Computed values

| Compound | Symmetry | System | Functional | Remark | Electron affinity (EA) [eV] |
|---|---|---|---|---|---|
| YOF | No. 14 | (100) surface, terminated by F over Y, from the bulk band edges | hybrid DFT (HSE06) | - | 1.33 |
| ZnGaON | No. 29 | (110) surface, terminated by GaN over ZnO, from the bulk band edges | DFT (r2SCAN) | - | 4.40 |
| barite-type BaSeO4 | - | (210) surface, terminated by O over O and 2 O, from the bulk band edges | DFT (r2SCAN) | - | 3.22 |
| SrAl2SiS6 | No. 15 | (021) surface, terminated by Al over AlS4, from the bulk band edges | hybrid DFT (HSE06) | - | 3.01 |
| ordered GeTe0.75Se0.25 | No. 13 | (010) surface, terminated by 2 Te over 2 Ge, from the bulk band edges | r2SCAN+rVV10 | - | 4.08 |
| SrCuAs | No. 194 | (0001) surface, terminated by half a layer of Sr over CuAs, from the bulk band edges | DFT (r2SCAN) | The ionisation energy lies outside the usual range, so it may be wrong | 1.60 |
| CuMg2GaS4 | I-42m | (101) surface, ending in half a plane of Cu over S, from the bulk band edges | DFT (r2SCAN) | - | 3.40 |
| CHKN2 | No. 19 | (010) surface, terminated by H over H and CN2, from the bulk band edges | r2SCAN+rVV10 | - | 0.51 |
| wolframite-type ScTaO4 | - | (011) surface, terminated by O over Sc, from the bulk band edges | hybrid DFT (HSE06) | - | 1.30 |
| Sn2O(CN2) | Pccn | (001) surface, ending in half a plane of O over N, from the bulk band edges | DFT (r2SCAN) | - | 3.80 |
| Ca3BN3 | No. 123 | (110) surface, terminated by Ca3BN3 over Ca3BN3, from the bulk band edges | hybrid DFT (HSE06) | - | 1.53 |
| Cs2PdI2Br4 | No. 139 | (112) surface, terminated by Br over I, from the bulk band edges | hybrid DFT (HSE06) | - | 5.05 |
| SrY2RhO6 | No. 14 | (001) surface, terminated by YO over YO, from the bulk band edges | DFT (r2SCAN) | - | 3.61 |
| AgVTeO5 | No. 14 | (001) surface, terminated by half a layer of O over Te, Ag, O, O, O, V, half a layer of O and 2 O, from the bulk band edges | hybrid DFT (HSE06) | - | 2.75 |
| half-Heusler ZrRhBi | - | (111) surface, terminated by Bi over Rh, from the bulk band edges | DFT (r2SCAN) | - | 3.52 |
| ordered Ta0.5Nb0.5O2 | No. 12 | (001) surface, terminated by O over Ta, from the bulk band edges | hybrid DFT (HSE06) | - | 4.89 |
| NbO2 | I41/a | (100) surface, ending in 2 O over Nb, from the bulk band edges | DFT (r2SCAN) | - | 4.69 |
| Ti3Ni4Sb4 | No. 121 | (001) surface, terminated by half a layer of Ni over Sb, from the bulk band edges | hybrid DFT (HSE06) | - | 3.60 |
| LaInTeO6 | No. 149 | (11-22) surface, terminated by O over O, from the bulk band edges | hybrid DFT (HSE06) | - | 3.51 |
| CsC2O2 | No. 12 | (001) surface, terminated by Cs over 2 O, from the bulk band edges | hybrid DFT (HSE06) | - | 0.45 |
| C9H6CoN6O2 | No. 12 | (40-1) surface, terminated by N (out of C2H4N) over 3 N (out of C2N3), 2 C (out of C2N3), H2N, N, 2 O, C, C2H4 (out of C2H4N) and 2 C, from the bulk band edges | hybrid DFT (HSE06) | - | 3.60 |
| BaGa2Se4 | No. 66 | (010) surface, terminated by half a layer of Ba over Se, from the bulk band edges | hybrid DFT (HSE06) | - | 1.68 |
| RbNaLi6Si2O8 | No. 12 | (001) surface, terminated by Rb over 2 O, from the bulk band edges | DFT (r2SCAN) | - | -1.47 |
| BaSe2O5 | No. 14 | (010) surface, terminated by O over Ba, from the bulk band edges | DFT (r2SCAN) | - | 2.37 |
| Y3AlO6 | No. 148 | (11-20) surface, terminated by half a layer of O over O and 2 Y, from the bulk band edges | hybrid DFT (HSE06) | - | -0.15 |
| Mg2ZnSeS2 | No. 36 | (100) surface, terminated by S over Mg, from the bulk band edges | hybrid DFT (HSE06) | - | 3.01 |
| MnPdTeO6 | No. 163 | (10-12) surface, terminated by 2 O over 2 O and PdTe, from the bulk band edges | r2SCAN+U | - | 5.46 |
| cubic perovskite SrGeO3 | - | (211) surface, terminated by half a layer of O over SrGeO, from the bulk band edges | hybrid DFT (HSE06) | - | 5.48 |
| SrCaCrF7 | Pnma | (100) surface, ending in F over CaF4, from the bulk band edges | r2SCAN+U | - | 2.72 |
| Ca2NBr | No. 166 | (0001) surface, terminated by half a layer of Br over Ca, from the bulk band edges | hybrid DFT (HSE06) | - | 2.68 |
| SrCaSeS | No. 160 | (10-17) surface, terminated by half a layer of Se over Sr, from the bulk band edges | r2SCAN+rVV10 | - | 2.81 |
| CsDyMo2O8 | P2/c | (100) surface, ending in half a plane of Cs over O, from the bulk band edges | hybrid DFT (HSE06) | 4f levels left out | 0.96 |